Simulation summary

Ir(cyclo-CH2CH2CHCHCH2CHCHCH)* → Ir* + cyclo-CH2CH2CHCHCH2CHCHCH* on Ir(100) by optB88-vdW//rev-vdW-DF2 (remark: this method puts whole depositions too far uphill) → reaction energy E_rxn, non-interacting separate adsorbates -0.14 eV
the reaction BHCl* → BH* + Cl* on Rh(100) by RPBE//rev-vdW-DF2 (remark: not checked against measurements) → reaction energy E_rxn, non-interacting separate adsorbates -1.14 eV